Calculated properties

formula  symmetry  system  theory  lowest ω_opt(Γ) (< 0 if imaginary) [cm^-1]
In2GaP3  I-4m2, no. 119  -2% biaxial strain in the (001) plane  PBEsol  59.24